First-principles data

Task: estimate the DFT (r2SCAN) result for LaScAu2 (space group P4/mmm).
Answer: unscreened Drude ħω_p 4.89 eV, minimum unscreened ħω_p over polarizations 3.43 eV, lowest plasmon energy 11.57 eV, −ε′/ε″ (633 nm) 0.16, opaque-surface solar absorptance α_sol 39 % and light transmittance τv of a 10 nm layer 31 %

Q: What does DFT (r2SCAN) give for Rh2IrSn4 (space group C2/m)?
A: The unscreened Drude ħω_p is 4.21 eV, the minimum unscreened ħω_p over polarizations is 2.60 eV, the lowest plasmon energy is 15.67 eV, the opaque-surface solar absorptance α_sol is 48 %, the light transmittance τv of a 10 nm layer is 29 % and the spectral width of the indefinite-permittivity range is 0.00 eV.

Q: What does DFT (r2SCAN) give for Pt₆PdSr₃B₂ (space group R3̄m)?
A: The unscreened Drude ħω_p is 2.97 eV, the minimum unscreened ħω_p over polarizations is 2.46 eV, the lowest plasmon energy is 22.12 eV, the −ε′/ε″ (633 nm) is 0.41, the opaque-surface solar absorptance α_sol is 41 % and the light transmittance τv of a 10 nm layer is 32 %.

Q: What does DFT (r2SCAN) give for AlZnHf₆ (space group P4/mmm)?
A: The unscreened Drude ħω_p is 3.26 eV, the lowest plasmon energy is 17.13 eV, the −ε′/ε″ (633 nm) is 0.11, the opaque-surface solar absorptance α_sol is 38 %, the light transmittance τv of a 10 nm layer is 19 % and the spectral width of the indefinite-permittivity range is 0.00 eV.